Computed values

La3CuO5 (P-1) by r²SCAN+rVV10 -> formation energy per atom -3.17 eV per atom
BaCuFeF6 (#62) by r²SCAN+U -> formation energy per atom -2.85 eV per atom